Calculated properties

Task: estimate the r2SCAN with hybrid band edges result for a-Si0.7Al0.3O1.13N0.48/GaN (remark: a learned potential made the glass; this method failed a lab check: barrier for electrons).
Answer: conduction band discontinuity (insulator relative to the semiconductor) 2.974 eV

Task: estimate the DFT (r2SCAN) result for interfacial Cl interstitial, TiGe2(010) on Ge(001) (1.24×10¹⁴ per cm²) (remark: another sort of site lies lower; the Fermi level reaches a band edge; an idealized interface; this method failed its lab check).
Answer: n-type Schottky barrier height 0.30 eV and Schottky barrier height for holes 0.05 eV

Q: What does r2SCAN+rVV10 with HSE06 band edges give for the YAlO3(100)–In(101) interface?
A: The Ec − EF at the interface is 2.82 eV.

Task: estimate the r2SCAN+rVV10 with HSE06 band edges result for Pm-3m TbHg(100) on F-43m AlAs(110) (remark: this method failed a lab check: a barrier's change between two metals on one substrate; 4f levels left out).
Answer: Ec − EF at the interface 0.63 eV and EF − Ev at the interface 1.35 eV

Q: What does r2SCAN+rVV10 with HSE06 band edges give for the Al2SiO5(001)–Ag(001) interface?
A: The Ec − EF at the interface is 3.47 eV.

Q: What does r2SCAN with HSE06 band edges give for AlGaN2(000-1) with a RhIn overlayer (remark: this method failed its lab check)?
A: The Ec − EF at the interface is 2.79 eV and the EF − Ev at the interface is 1.39 eV.

Task: estimate the r2SCAN with HSE06 band edges result for Au on AlN(0001) (remark: this method failed its lab check).
Answer: Ec − EF at the interface 2.84 eV and EF − Ev at the interface 2.77 eV

Task: estimate the r2SCAN+rVV10 with HSE06 band edges result for the Pm-3m AuZn(110)/P-4m2 AlInP2(112) [zincblende (110)] interface (remark: this method failed a lab check: a barrier's change between two metals on one substrate).
Answer: Ec − EF at the interface 1.01 eV and EF − Ev at the interface 1.18 eV